[r²SCAN50] NaSbSe2 (space group R-3m), on the lattice of NaGdSe2: computed band gap = 2.8 eV [expt.: unstrained NaSbSe2 (Fm-3m): band gap 1.3 eV (298 K, approximate)]
[SevenNet-l3i5 (machine-learned potential)] F8 Li5 Lu1 (space group I-4m2, #119): bulk modulus = 71 GPa
[HLE17] Cd4 S1 Se3 (space group Pm, #6), biaxial ε∥ = -0.8%, (001) plane: computed band gap = 1.6 eV
[HSE03] B2 RhAl (space group Pm-3m) (remark: without LO-TO splitting): highest zone-center phonon = 283 cm-1
[LDA] Pb2 S1 Se1 (space group C2/m, #12) (remark: doubtful: the gap is so narrow that the bands may be inverted): hole mass (harmonic mean over directions) = 0.103 m_e
[PET-OMAD-S (machine-learned potential)] Lu1 S2 Tl1 (space group R-3m, #166) (remark: without LO-TO splitting): highest zone-center phonon = 233 cm-1
[r²SCAN+D4] Cd7S4TeSe2 (space group Cm): volume = 27 Å³/atom
[HSE] GaB3As2PSb (space group Cm): electron effective mass = 0.30 m_e
[r²SCAN] Al1 Cu1 Mo3 Nb3 (space group R3, #146): volume = 16 Å³/atom
[PET-MAD-S 1.6 (machine-learned potential)] Al2 Au3 Sc1 (space group P4/mmm, #123): elastic constant C44 = 38.15 GPa, Poisson's ratio (Hill average) = 0.398
[MACE-MPA-0 (machine-learned potential)] Y3SbTe2 (space group Immm): volume = 30 Å³/atom
[GGA-PBEsol] Cs3 F4 Tl1 (space group R3m, #160): static dielectric constant = 9
[r²SCAN] Ge1 Na2 Pb1 S4 (space group I-42m, #121): volume = 24 Å³/atom
[GGA-PBEsol] Mo1 O4 Sn1 (space group I4_1md, #109) (remark: not the ground state): density of states within about 0.4 eV of the Fermi level = 0.290 states/eV per atom, spin polarisation near the Fermi level = 29.67 %, shear modulus (Hill average) = 90.20 GPa, Young's modulus (Hill average) = 237.7 GPa, elastic constant C11 = 423.4 GPa, elastic constant C12 = 28.34 GPa
[PET-OMat-S+D3(BJ) (machine-learned potential)] Li6 N1 P1 (space group P-6m2, #187), periodic 1/1 multilayer: formation energy = -0.6 eV/atom
[r²SCAN] Hf1 O6 Sn1 Ti1 (space group P312, #149), at 3 gigapascals: static dielectric constant = 29
[HSE06+BSE] CuC2N3 (space group Cmcm): binding energy of the lowest direct exciton = 0.794 eV, energy of the lowest bright exciton = 3.285 eV, refractive index at 589 nm with excitons = 2.258
[GGA-PBEsol] Au1 F6 La1 (space group Fm-3m, #225): lowest optical phonon at the zone centre (negative if imaginary) = -185.8 cm⁻¹
[HSE] Al6 As1 B1 N6 (space group R3m, #160): density of states within about 0.4 eV of the Fermi level = 0.042 states/eV per atom
[GGA-PBEsol] hexagonal diamond silicon (space group P6_3/mmc, #194), biaxial ε∥ = -1%, (11-20) plane: energy relative to the unstrained cell = 2.697 meV/atom, mean in-plane stress, positive in tension = -2.166 GPa
[GGA-PBEsol] Lu2 Ni3 Ru1 (space group R-3m, #166), biaxial ε∥ = -1.2%, (10-10) plane (remark: without LO-TO splitting): highest zone-center phonon = 305 cm-1
[r²SCAN] Al1 Fr1 O2 (space group Fd-3m, #227): elastic Debye temperature = 362.7 K
[LDA+SOC] Au3 Fr1 S2 (space group P-3m1, #164): volume = 27 Å³/atom
[PET-MAD-S 1.6 (machine-learned potential)] Mo1 N1 Zr2 (space group Immm, #71): formation energy = -0.7 eV/atom